Relaxed structures from a DFT study of an O vacancy near the interface of amorphous Al2O3 on bixbyite In2O3(001)

They can include metastable forms and reference structures, such as a clean host or a free molecule. Learned potentials proposed many of the starting structures, and made any amorphous part.

A periodic cell (Al44In48O137, charge +2), relaxed in r2SCAN:
229
Lattice="10.1571 0 0 0 10.1571 0 0 0 26.5713" pbc="T T T"
O 1.354 0.94 0.053
O 1.948 4.625 0.232
O 3.703 9.152 0.596
In 0.025 4.867 1.032
In 5.013 5.384 1.022
In 2.722 2.819 1.152
In 2.416 7.57 1.166
In 7.547 7.608 1.175
In 0.066 9.746 1.198
In 5.17 0.407 1.313
In 7.908 2.453 1.261
O 6.238 8.964 2.131
O 9.255 1.144 2.223
O 4.253 3.886 2.176
O 0.982 6.333 2.229
O 8.632 4.052 2.421
O 6.597 6.138 2.389
O 3.842 6.597 2.36
O 3.564 1.269 2.526
O 8.95 8.548 2.511
O 1.556 9.068 2.506
O 6.428 1.601 2.634
O 1.299 3.543 2.594
In 7.732 0.004 3.431
In 2.53 5.118 3.391
In 5.408 7.623 3.656
In 4.851 2.585 3.782
In 9.949 2.614 3.75
In 0.353 7.688 3.776
In 2.59 0.085 4.021
In 7.666 5.134 4.017
O 3.91 8.628 4.72
O 6.376 3.582 4.826
O 8.971 6.709 4.809
O 8.679 1.196 4.905
O 1.3 1.643 4.852
O 3.587 4.042 4.886
O 1.634 6.277 4.915
O 6.676 9.07 4.864
O 9.135 3.972 5.22
O 6.231 6.344 5.188
O 4.032 1.248 5.272
O 1.181 9.049 5.259
In 2.611 7.711 6.249
In 7.663 7.689 6.245
In 5.159 9.895 6.232
In 0.095 0.436 6.279
In 2.637 2.629 6.269
In 7.718 2.636 6.26
In 5.16 4.826 6.254
In 0.067 5.505 6.268
O 6.273 1.303 7.181
O 1.213 3.984 7.207
O 4.052 6.383 7.192
O 9.103 9.052 7.173
O 3.583 9.151 7.541
O 1.667 1.222 7.597
O 6.755 4.087 7.556
O 8.671 6.303 7.561
O 6.348 8.69 7.628
O 9.068 1.684 7.661
O 3.978 3.61 7.666
O 1.274 6.754 7.66
In 7.693 0.116 8.419
In 2.639 5.202 8.453
In 0.455 2.662 8.794
In 5.538 2.673 8.798
In 4.814 7.748 8.776
In 9.911 7.755 8.779
In 2.651 0.137 9.127
In 7.725 5.218 9.12
O 6.39 6.811 9.847
O 6.766 1.266 9.941
O 3.981 1.716 9.933
O 9.088 3.656 9.873
O 1.3 8.735 9.884
O 8.695 9.194 9.937
O 1.679 4.1 9.989
O 3.6 6.354 9.97
O 6.333 4.047 10.313
O 9.165 6.418 10.335
O 4.069 9.136 10.316
O 1.233 1.348 10.365
In 5.171 0.525 11.335
In 7.776 2.71 11.286
In 0.127 4.882 11.316
In 5.239 5.609 11.305
In 2.66 7.811 11.308
In 7.707 7.787 11.294
In 0.096 9.989 11.308
In 2.659 2.676 11.359
O 4.116 4.042 12.172
O 6.268 9.138 12.235
O 1.224 6.435 12.346
O 9.175 1.382 12.372
O 6.409 1.824 12.616
O 6.8 6.367 12.621
O 9.082 8.769 12.647
O 8.755 4.126 12.657
O 4.024 6.892 12.69
O 1.678 9.207 12.652
O 3.623 1.327 12.849
O 1.363 3.664 12.769
In 7.668 0.16 13.418
In 2.73 5.284 13.396
In 4.937 2.789 13.832
In 0.409 7.767 13.799
In 9.989 2.755 13.933
In 5.503 7.779 13.938
In 7.91 5.352 14.166
In 2.555 0.101 14.265
O 3.924 4.355 14.828
O 8.954 7.014 14.909
O 6.977 9.008 14.872
O 4.16 9.114 15.018
O 1.101 1.476 15.101
O 6.756 3.635 15.05
O 8.71 1.174 15.186
O 5.832 1.323 15.168
O 2.159 6.341 15.238
O 6.148 6.225 15.279
O 9.402 4.208 15.383
O 1.126 8.961 15.424
Al 7.291 2.072 15.758
Al 8.01 8.13 15.921
Al 0.007 0.24 16.092
Al 4.788 0.25 16.052
Al 6.036 4.778 16.22
O 3.379 1.271 16.319
Al 3.142 5.035 16.29
O 1.693 3.969 16.459
Al 1.764 7.412 16.626
Al 1.938 2.178 16.745
Al 0.135 4.848 16.752
O 9.149 9.116 16.902
O 4.674 4.163 17.162
O 0.237 6.579 17.244
O 7.065 7.686 17.338
O 7.501 4.928 17.353
O 0.639 1.166 17.54
O 7.377 2.166 17.523
O 5.678 10.055 17.501
O 3.101 6.319 17.585
O 1.487 8.628 17.951
Al 9.89 8.161 18.292
Al 8.08 3.564 18.396
O 9.849 4.044 18.396
Al 7.476 6.354 18.357
Al 5.92 8.518 18.438
O 2.453 2.867 18.547
Al 4.173 3.284 18.584
Al 6.588 0.94 18.659
O 4.256 8.291 18.964
O 5.964 6.526 19.219
Al 2.628 8.803 19.239
Al 0.791 0.765 19.264
Al 3.897 6.469 19.267
O 5.067 1.905 19.351
O 8.797 6.998 19.39
Al 1.144 3.642 19.497
O 6.897 9.503 19.527
O 9.806 9.55 19.595
O 6.989 4.006 19.707
O 4.236 4.622 19.733
O 2.487 0.314 19.761
O 7.807 1.538 19.98
O 2.26 7.313 20.095
O 0.337 2.22 20.225
Al 5.928 5.332 20.607
Al 8.301 9.921 20.583
Al 3.97 1.049 20.729
O 1.869 4.75 20.728
Al 6.557 2.628 20.831
O 4.446 6.412 21.207
Al 8.528 6.852 21.178
Al 1.573 6.394 21.398
O 3.109 2.435 21.517
Al 3.647 4.215 21.511
O 5.666 1.219 21.599
Al 9.34 2.316 21.615
O 7.277 5.776 21.71
O 7.927 8.46 21.723
O 5.482 3.947 21.783
O 3.788 9.59 21.827
O 10.024 6.215 21.917
O 9.217 0.572 22.005
O 7.791 2.971 22.114
Al 4.012 7.82 22.139
O 0.255 3.396 22.619
O 2.405 7.321 22.722
Al 1.938 2.791 22.976
O 1.545 0.949 23.07
Al 6.9 4.245 23.083
O 2.974 4.327 23.207
Al 7.001 8.416 23.235
Al 3.086 0.142 23.278
Al 5.944 1.285 23.293
Al 9.982 5.011 23.319
Al 0.029 0.07 23.379
O 5.278 7.888 23.45
O 4.244 1.299 23.919
O 6.941 10.087 23.944
O 0.22 8.582 23.959
O 8.43 4.774 24.076
O 6.228 2.765 24.213
O 6.072 5.424 24.163
O 0.945 5.822 24.441
O 7.977 7.514 24.37
Al 1.834 7.585 24.454
O 2.761 9.268 24.633
O 9.436 1.02 24.744
Al 4.972 6.635 24.745
O 1.71 2.967 24.801
Al 2.484 4.781 25.046
Al 4.689 2.636 25.117
Al 7.541 5.944 25.09
O 3.275 6.57 25.197
Al 7.898 0.356 25.398
Al 9.501 7.826 25.384
Al 0.393 2.136 25.607
O 4.23 4.166 25.82
Al 2.88 0.09 26.106
O 0.977 7.977 26.246
O 6.061 6.691 26.251
O 8.621 9.149 26.338
O 3.968 1.548 26.403
O 8.789 6.344 26.449
O 6.859 1.177 26.533
O 9.48 3.124 26.559

A periodic cell (Al44In48O137), relaxed in r2SCAN:
229
Lattice="10.1571 0 0 0 10.1571 0 0 0 26.5713" pbc="T T T"
O 1.283 0.93 0.047
O 9.447 3.15 0.079
O 1.852 4.576 0.368
O 3.623 9.1 0.672
In 5.703 4.772 1.066
In 7.63 2.732 1.248
In 2.698 2.787 1.231
In 10.074 4.89 1.166
In 7.515 7.521 1.196
In 2.439 7.501 1.258
In 10.123 9.821 1.27
In 5.072 0.31 1.391
O 6.217 8.911 2.145
O 9.034 1.23 2.154
O 4.155 3.936 2.242
O 0.956 6.33 2.295
O 8.911 8.552 2.548
O 1.48 9.101 2.536
O 3.495 1.241 2.597
O 8.73 4.085 2.629
O 6.662 6.152 2.599
O 3.782 6.653 2.59
O 6.3 1.508 2.684
O 1.321 3.5 2.699
In 7.658 0.005 3.412
In 2.566 5.119 3.412
In 9.887 2.604 3.746
In 5.37 7.564 3.681
In 4.802 2.581 3.803
In 0.325 7.688 3.796
In 2.545 0.066 4.069
In 7.684 5.142 4.15
O 3.908 8.652 4.803
O 8.645 1.169 4.922
O 1.241 1.629 4.896
O 6.35 3.56 4.87
O 8.986 6.727 4.904
O 6.66 9.062 4.903
O 3.571 4.034 4.967
O 1.615 6.258 4.971
O 3.992 1.252 5.33
O 6.219 6.343 5.323
O 1.155 9.03 5.312
O 9.119 3.944 5.356
In 5.137 9.883 6.235
In 0.057 0.43 6.287
In 2.603 2.624 6.284
In 7.691 2.608 6.279
In 5.137 4.803 6.29
In 0.067 5.502 6.304
In 2.598 7.691 6.261
In 7.64 7.699 6.277
O 6.247 1.287 7.222
O 4.03 6.367 7.245
O 9.086 9.052 7.222
O 1.206 3.979 7.264
O 1.639 1.213 7.631
O 6.735 4.062 7.606
O 8.662 6.311 7.617
O 3.565 9.134 7.586
O 9.04 1.666 7.706
O 3.953 3.594 7.726
O 1.27 6.748 7.719
O 6.331 8.697 7.679
In 7.673 0.107 8.441
In 2.628 5.192 8.478
In 0.438 2.65 8.804
In 5.524 2.662 8.814
In 4.796 7.738 8.786
In 9.896 7.75 8.796
In 2.639 0.127 9.136
In 7.711 5.208 9.132
O 9.083 3.652 9.896
O 6.375 6.803 9.873
O 1.284 8.732 9.914
O 6.755 1.257 9.976
O 3.973 1.699 9.961
O 1.669 4.094 10.024
O 3.588 6.343 10.009
O 8.68 9.193 9.973
O 6.33 4.039 10.349
O 4.058 9.127 10.347
O 1.225 1.345 10.393
O 9.152 6.415 10.375
In 5.165 0.514 11.345
In 7.768 2.703 11.293
In 0.121 4.878 11.322
In 5.232 5.606 11.315
In 2.653 7.805 11.318
In 7.699 7.781 11.304
In 0.09 9.981 11.315
In 2.652 2.669 11.365
O 4.113 4.032 12.175
O 6.261 9.13 12.254
O 9.171 1.378 12.381
O 1.216 6.43 12.365
O 6.41 1.815 12.638
O 6.795 6.367 12.639
O 8.751 4.119 12.669
O 4.021 6.889 12.709
O 9.079 8.767 12.668
O 1.678 9.203 12.663
O 1.361 3.66 12.783
O 3.626 1.321 12.864
In 7.668 0.153 13.417
In 2.728 5.276 13.391
In 4.938 2.782 13.838
In 0.411 7.769 13.808
In 9.986 2.755 13.931
In 5.502 7.773 13.95
In 7.915 5.353 14.167
In 2.565 0.097 14.268
O 3.915 4.335 14.811
O 8.953 7.015 14.917
O 6.978 9.01 14.878
O 6.773 3.625 15.047
O 4.161 9.103 15.04
O 1.111 1.483 15.086
O 8.717 1.173 15.181
O 5.829 1.317 15.185
O 2.205 6.356 15.23
O 6.138 6.208 15.277
O 9.419 4.219 15.376
O 1.136 8.973 15.414
Al 7.295 2.06 15.757
Al 8.019 8.141 15.925
Al 0.019 0.25 16.079
Al 4.791 0.24 16.072
Al 6.069 4.769 16.225
O 3.383 1.27 16.316
Al 3.17 5.035 16.278
O 1.709 3.982 16.431
Al 1.815 7.416 16.622
Al 1.948 2.194 16.729
Al 0.158 4.863 16.739
O 9.169 9.123 16.888
O 4.695 4.144 17.126
O 0.285 6.591 17.214
O 7.537 4.931 17.332
O 7.066 7.684 17.322
O 0.639 1.193 17.513
O 7.396 2.157 17.513
O 5.683 10.03 17.515
O 3.131 6.315 17.578
O 1.538 8.644 17.923
Al 7.502 6.358 18.341
Al 9.937 8.176 18.269
Al 8.114 3.556 18.379
O 9.88 4.067 18.38
O 2.47 2.891 18.514
Al 5.938 8.494 18.472
Al 4.205 3.259 18.55
Al 6.603 0.921 18.667
O 4.267 8.286 19.004
Al 0.816 0.799 19.235
O 5.989 6.546 19.206
O 5.076 1.888 19.316
Al 3.887 6.458 19.276
O 8.845 7.019 19.322
Al 2.639 8.827 19.257
Al 1.186 3.675 19.488
O 6.952 9.486 19.52
O 9.857 9.575 19.551
O 2.506 0.363 19.693
O 7.003 4.005 19.654
O 4.273 4.605 19.67
O 7.832 1.528 19.949
O 2.222 7.326 20.065
O 0.373 2.256 20.186
Al 5.976 5.346 20.589
Al 8.377 9.937 20.577
O 1.932 4.767 20.724
Al 3.957 1.053 20.752
Al 6.604 2.636 20.805
Al 8.586 6.893 21.11
O 4.381 6.34 21.176
Al 3.704 4.249 21.444
Al 1.61 6.413 21.407
O 3.128 2.471 21.538
O 5.68 1.225 21.552
Al 9.436 2.353 21.613
O 7.336 5.828 21.613
O 5.537 3.94 21.725
O 8.114 8.494 21.688
O 10.05 6.21 21.848
O 3.654 9.635 21.779
O 9.355 0.619 21.977
O 7.886 3.035 22.018
Al 4.072 7.833 22.119
O 0.33 3.468 22.573
O 2.446 7.301 22.729
Al 2.005 2.835 23.036
Al 6.918 4.153 23.099
O 5.435 8.13 23.073
O 1.639 1.012 23.23
Al 6.012 1.171 23.235
O 3.202 4.351 23.236
Al 9.846 5.039 23.242
Al 7.1 8.409 23.174
Al 0.07 0.126 23.438
Al 3.172 0.112 23.351
O 7.136 10.091 23.839
O 4.425 1.131 24.03
O 5.989 5.416 24.006
O 0.257 8.634 23.993
O 6.358 2.674 24.096
O 8.346 4.781 24.077
O 0.725 5.88 24.403
O 8.017 7.494 24.362
Al 4.373 5.137 24.503
Al 1.882 7.588 24.476
O 9.407 1.099 24.746
O 2.809 9.204 24.666
O 1.547 3.127 24.798
Al 7.382 5.995 25.079
O 3.125 6.235 25.14
Al 1.922 4.857 25.238
Al 7.866 0.38 25.39
Al 5.122 2.244 25.398
Al 9.532 7.804 25.413
Al 0.323 2.175 25.674
O 4.494 3.888 25.762
Al 2.791 0.006 26.167
O 1.077 7.913 26.223
O 6.533 1.168 26.295
O 8.636 9.204 26.337
O 6.267 6.406 26.427
O 3.859 1.46 26.491
O 8.901 6.388 26.486

A periodic cell (Al44In48O137), relaxed in r2SCAN:
229
Lattice="10.1571 0 0 0 10.1571 0 0 0 26.5713" pbc="T T T"
O 9.474 3.16 0.006
O 1.916 4.756 0.338
O 3.66 9.054 0.604
In 5.692 4.748 0.984
In 2.835 2.893 1.083
In 0.002 4.848 1.134
In 7.665 2.7 1.157
In 2.424 7.494 1.216
In 7.514 7.651 1.195
In 5.111 0.441 1.263
In 10.137 9.858 1.299
O 6.188 9 2.125
O 9.092 1.269 2.183
O 4.202 3.991 2.253
O 0.917 6.359 2.285
O 6.649 6.208 2.463
O 1.503 9.105 2.519
O 3.54 1.282 2.594
O 1.345 3.519 2.586
O 8.708 4.093 2.551
O 3.759 6.686 2.586
O 8.902 8.61 2.552
O 6.332 1.624 2.662
In 7.636 0.09 3.394
In 2.561 5.134 3.381
In 5.347 7.624 3.626
In 9.914 2.643 3.702
In 4.8 2.601 3.794
In 0.333 7.719 3.784
In 2.569 0.106 4.028
In 7.674 5.178 4.061
O 3.909 8.687 4.798
O 8.647 1.213 4.917
O 1.25 1.671 4.871
O 6.35 3.612 4.851
O 8.973 6.75 4.864
O 6.659 9.109 4.878
O 3.558 4.063 4.953
O 1.613 6.28 4.955
O 6.213 6.379 5.237
O 3.996 1.285 5.342
O 9.123 3.985 5.293
O 1.163 9.069 5.29
In 7.698 2.652 6.248
In 2.599 7.72 6.239
In 7.636 7.729 6.232
In 5.138 9.911 6.223
In 0.058 0.465 6.258
In 2.603 2.652 6.273
In 5.139 4.843 6.252
In 0.06 5.527 6.273
O 6.257 1.318 7.209
O 4.037 6.395 7.227
O 9.088 9.08 7.199
O 1.196 4.007 7.255
O 1.637 1.238 7.622
O 6.734 4.097 7.586
O 8.655 6.339 7.592
O 3.567 9.155 7.583
O 9.041 1.702 7.689
O 3.955 3.628 7.713
O 1.27 6.775 7.7
O 6.335 8.715 7.658
In 7.678 0.134 8.415
In 2.626 5.216 8.458
In 0.438 2.671 8.792
In 5.525 2.685 8.792
In 4.799 7.76 8.77
In 9.892 7.774 8.772
In 2.636 0.146 9.124
In 7.713 5.23 9.114
O 9.082 3.669 9.895
O 6.372 6.822 9.868
O 1.28 8.747 9.911
O 6.756 1.275 9.966
O 3.975 1.719 9.954
O 1.672 4.114 10.02
O 3.589 6.36 9.999
O 8.676 9.212 9.96
O 6.331 4.057 10.339
O 4.055 9.143 10.344
O 1.222 1.361 10.388
O 9.152 6.432 10.362
In 5.169 0.529 11.331
In 7.767 2.716 11.286
In 0.118 4.89 11.314
In 5.229 5.618 11.304
In 2.652 7.817 11.308
In 7.697 7.794 11.292
In 0.084 9.995 11.304
In 2.651 2.684 11.356
O 4.113 4.046 12.182
O 6.259 9.142 12.254
O 9.17 1.386 12.39
O 1.217 6.436 12.362
O 6.41 1.826 12.634
O 6.793 6.377 12.642
O 8.756 4.127 12.675
O 4.015 6.897 12.712
O 9.073 8.775 12.662
O 1.669 9.209 12.666
O 1.362 3.664 12.789
O 3.619 1.332 12.867
In 7.664 0.158 13.419
In 2.725 5.283 13.396
In 4.934 2.79 13.832
In 0.404 7.774 13.796
In 9.993 2.754 13.938
In 5.507 7.774 13.944
In 7.911 5.353 14.169
In 2.559 0.097 14.265
O 3.908 4.338 14.828
O 8.96 7.011 14.919
O 6.982 9.004 14.884
O 4.159 9.109 15.03
O 1.111 1.472 15.116
O 6.764 3.63 15.053
O 8.717 1.167 15.196
O 5.827 1.319 15.179
O 2.163 6.333 15.247
O 6.144 6.213 15.298
O 9.409 4.2 15.397
O 1.129 8.955 15.432
Al 7.293 2.063 15.755
Al 8.025 8.133 15.927
Al 0.018 0.239 16.102
Al 4.792 0.24 16.065
Al 6.066 4.766 16.24
Al 3.147 5.023 16.29
O 3.391 1.266 16.355
O 1.696 3.962 16.465
Al 1.763 7.403 16.629
Al 1.945 2.174 16.759
Al 0.14 4.836 16.77
O 9.162 9.117 16.913
O 4.693 4.141 17.154
O 0.238 6.571 17.254
O 7.101 7.669 17.344
O 7.544 4.91 17.354
O 7.371 2.154 17.512
O 5.694 10.012 17.498
O 0.65 1.158 17.555
O 3.1 6.298 17.587
O 1.497 8.624 17.952
Al 9.899 8.163 18.308
Al 8.102 3.526 18.408
O 9.874 4.034 18.424
Al 7.52 6.337 18.36
O 2.469 2.871 18.546
Al 5.936 8.476 18.453
Al 4.2 3.243 18.572
Al 6.585 0.912 18.657
O 4.259 8.263 18.955
O 5.996 6.528 19.204
Al 2.638 8.79 19.246
Al 0.816 0.748 19.28
O 5.066 1.855 19.34
Al 3.873 6.456 19.271
O 8.818 6.995 19.408
Al 1.186 3.632 19.533
O 6.901 9.475 19.538
O 9.815 9.546 19.604
O 6.976 3.996 19.671
O 4.251 4.611 19.696
O 2.505 0.291 19.776
O 7.806 1.515 19.925
O 2.237 7.282 20.062
O 0.378 2.207 20.227
Al 5.936 5.324 20.564
Al 8.303 9.938 20.598
Al 4.027 1.026 20.773
Al 6.644 2.608 20.848
O 1.931 4.745 20.786
O 4.453 6.404 21.179
Al 8.545 6.869 21.203
Al 3.678 4.163 21.442
Al 1.58 6.407 21.411
O 3.115 2.428 21.456
O 5.732 1.227 21.636
Al 9.503 2.323 21.686
O 5.533 3.94 21.725
O 7.271 5.79 21.699
O 7.943 8.47 21.74
O 3.826 9.562 21.842
O 10.032 6.181 21.904
O 9.24 0.586 22.003
O 7.981 3.106 21.963
Al 4.051 7.79 22.178
O 0.421 3.392 22.647
O 2.421 7.316 22.705
Al 7.059 4.31 22.955
O 1.544 0.919 23.079
Al 2.097 2.692 23.115
Al 3.094 0.113 23.309
O 3.338 4.146 23.287
Al 10.037 4.973 23.329
Al 7.028 8.426 23.276
Al 0.018 0.064 23.418
Al 5.821 1.264 23.394
O 5.325 7.834 23.462
O 4.12 1.414 23.807
O 6.312 2.838 23.975
O 8.44 4.82 24.045
O 0.214 8.569 23.954
O 6.9 10.081 23.975
O 5.922 5.272 24.155
Al 4.818 3.698 24.338
O 7.995 7.454 24.349
O 1.045 5.754 24.365
Al 1.863 7.578 24.485
O 2.785 9.235 24.64
O 9.385 1.059 24.707
Al 4.992 6.679 24.848
O 1.67 3.026 24.862
O 3.292 6.561 25.141
Al 2.442 4.825 25.233
Al 7.562 5.918 25.182
Al 7.894 0.34 25.436
Al 9.53 7.811 25.425
Al 0.353 2.138 25.647
O 4.128 4.164 25.843
Al 2.807 0.035 26.171
O 6.157 6.681 26.203
O 1.035 7.843 26.181
O 8.658 9.13 26.332
O 1.211 0.82 26.549
O 3.812 1.45 26.489
O 8.822 6.353 26.467
O 6.858 1.083 26.566

A periodic cell (Al44In48O137, charge +2), relaxed in HSE06:
229
Lattice="10.1571 0 0 0 10.1571 0 0 0 26.5713" pbc="T T T"
O 9.49 3.127 0.005
O 1.352 0.948 0.058
O 1.939 4.603 0.228
O 3.699 9.181 0.61
In 0.038 4.87 1.045
In 5.016 5.41 1.03
In 2.742 2.841 1.166
In 2.413 7.609 1.188
In 7.554 7.624 1.184
In 0.065 9.776 1.214
In 5.177 0.424 1.318
In 7.927 2.455 1.274
O 6.242 8.977 2.134
O 9.266 1.163 2.248
O 4.274 3.903 2.174
O 0.989 6.348 2.231
O 8.638 4.064 2.425
O 6.602 6.164 2.399
O 3.837 6.61 2.357
O 3.579 1.288 2.537
O 8.951 8.574 2.521
O 1.548 9.091 2.517
O 6.435 1.608 2.639
O 1.317 3.563 2.615
In 7.735 0.024 3.445
In 2.536 5.139 3.402
In 5.422 7.643 3.664
In 4.862 2.604 3.786
In 9.964 2.632 3.766
In 0.356 7.702 3.78
In 2.602 0.103 4.03
In 7.674 5.149 4.022
O 3.92 8.644 4.721
O 6.385 3.601 4.831
O 8.979 6.723 4.815
O 8.692 1.214 4.912
O 1.311 1.656 4.862
O 3.598 4.058 4.887
O 1.637 6.297 4.917
O 6.684 9.087 4.872
O 9.143 3.99 5.223
O 6.242 6.36 5.19
O 4.044 1.265 5.275
O 1.192 9.065 5.26
In 5.169 9.914 6.238
In 0.107 0.451 6.284
In 2.649 2.646 6.274
In 7.727 2.652 6.264
In 5.17 4.844 6.257
In 0.076 5.521 6.272
In 2.62 7.729 6.251
In 7.674 7.706 6.25
O 6.289 1.317 7.184
O 1.226 4.003 7.21
O 4.056 6.397 7.192
O 9.113 9.069 7.175
O 3.597 9.165 7.541
O 1.679 1.242 7.6
O 6.763 4.1 7.557
O 8.682 6.32 7.562
O 6.357 8.709 7.627
O 9.082 1.699 7.66
O 3.991 3.629 7.665
O 1.282 6.769 7.659
In 7.706 0.135 8.42
In 2.648 5.221 8.453
In 0.465 2.681 8.795
In 5.55 2.691 8.798
In 4.824 7.765 8.775
In 9.923 7.772 8.78
In 2.661 0.153 9.128
In 7.737 5.233 9.12
O 6.398 6.823 9.844
O 6.777 1.288 9.935
O 3.995 1.73 9.934
O 9.1 3.674 9.876
O 1.31 8.755 9.884
O 8.708 9.208 9.929
O 1.687 4.119 9.986
O 3.612 6.377 9.965
O 6.347 4.066 10.308
O 9.176 6.433 10.33
O 4.075 9.154 10.311
O 1.247 1.367 10.361
In 5.185 0.543 11.329
In 7.785 2.729 11.286
In 0.14 4.901 11.316
In 5.249 5.625 11.301
In 2.672 7.83 11.307
In 7.716 7.803 11.287
In 0.108 10.009 11.3
In 2.672 2.697 11.356
O 4.125 4.064 12.171
O 6.288 9.161 12.221
O 9.181 1.398 12.368
O 1.239 6.451 12.355
O 6.418 1.838 12.609
O 6.81 6.385 12.61
O 9.093 8.791 12.628
O 1.686 9.225 12.645
O 8.771 4.143 12.653
O 4.036 6.906 12.684
O 3.632 1.348 12.843
O 1.375 3.683 12.763
In 7.68 0.174 13.41
In 2.747 5.3 13.401
In 4.945 2.796 13.827
In 0.408 7.794 13.783
In 10.005 2.769 13.926
In 5.521 7.791 13.926
In 7.919 5.361 14.159
In 2.568 0.11 14.258
O 3.94 4.363 14.826
O 8.961 7.024 14.883
O 6.995 9.013 14.852
O 6.768 3.648 15.048
O 4.186 9.141 14.986
O 1.104 1.475 15.087
O 8.716 1.184 15.179
O 5.843 1.346 15.167
O 2.179 6.332 15.248
O 6.17 6.234 15.266
O 9.412 4.211 15.372
O 1.138 8.96 15.409
Al 7.305 2.086 15.758
Al 8.017 8.128 15.907
Al 4.802 0.265 16.039
Al 0.02 0.24 16.081
Al 6.038 4.789 16.21
O 3.382 1.271 16.293
Al 3.147 5.033 16.292
O 1.7 3.964 16.454
Al 1.763 7.393 16.632
Al 1.948 2.175 16.737
Al 0.141 4.842 16.746
O 9.161 9.113 16.883
O 4.681 4.172 17.162
O 0.233 6.573 17.232
O 7.071 7.699 17.333
O 7.5 4.939 17.353
O 0.658 1.158 17.53
O 7.387 2.175 17.525
O 5.681 10.072 17.497
O 3.099 6.311 17.594
O 1.487 8.615 17.95
Al 9.888 8.168 18.281
Al 8.081 3.579 18.393
O 9.853 4.045 18.389
Al 7.477 6.367 18.355
Al 5.925 8.535 18.429
O 2.462 2.871 18.542
Al 4.181 3.296 18.587
Al 6.591 0.955 18.662
O 4.263 8.294 18.946
O 5.969 6.533 19.218
Al 2.635 8.801 19.232
Al 0.799 0.766 19.257
Al 3.906 6.476 19.27
O 5.07 1.914 19.352
O 8.799 7.009 19.384
Al 1.151 3.642 19.492
O 6.901 9.517 19.519
O 9.806 9.559 19.581
O 6.995 4.009 19.708
O 4.244 4.63 19.736
O 2.493 0.31 19.757
O 7.809 1.542 19.99
O 2.279 7.319 20.1
O 0.338 2.222 20.213
Al 5.934 5.34 20.606
Al 8.306 9.927 20.578
Al 3.972 1.056 20.733
O 1.875 4.754 20.719
Al 6.559 2.637 20.835
O 4.454 6.423 21.204
Al 8.534 6.861 21.174
Al 1.588 6.397 21.398
O 3.11 2.44 21.512
Al 3.651 4.216 21.507
O 5.663 1.233 21.602
Al 9.339 2.316 21.606
O 7.288 5.78 21.702
O 7.928 8.466 21.721
O 5.489 3.959 21.783
O 3.793 9.6 21.833
O 10.036 6.224 21.906
O 9.23 0.574 22
O 7.793 2.973 22.119
Al 4.016 7.827 22.14
O 0.255 3.403 22.604
O 2.41 7.332 22.722
Al 1.935 2.798 22.969
O 1.551 0.956 23.07
Al 6.912 4.258 23.08
O 2.976 4.326 23.199
Al 7.007 8.432 23.239
Al 3.091 0.151 23.282
Al 5.945 1.302 23.296
Al 9.994 5.02 23.308
Al 0.037 0.082 23.383
O 5.288 7.892 23.449
O 4.246 1.309 23.924
O 6.944 10.104 23.949
O 0.229 8.596 23.97
O 8.443 4.795 24.07
O 6.222 2.779 24.217
O 6.093 5.437 24.165
O 0.957 5.825 24.431
O 7.983 7.542 24.383
Al 1.844 7.59 24.459
O 2.769 9.283 24.64
O 9.442 1.034 24.745
Al 4.981 6.633 24.744
O 1.707 2.974 24.789
Al 2.485 4.785 25.044
Al 4.678 2.654 25.11
Al 7.557 5.966 25.087
O 3.284 6.571 25.187
Al 7.907 0.369 25.401
Al 9.514 7.847 25.396
Al 0.4 2.149 25.611
O 4.23 4.183 25.819
Al 2.881 0.11 26.108
O 0.997 7.974 26.246
O 6.063 6.689 26.257
O 3.971 1.567 26.411
O 8.642 9.17 26.352
O 8.792 6.367 26.456
O 6.882 1.185 26.55
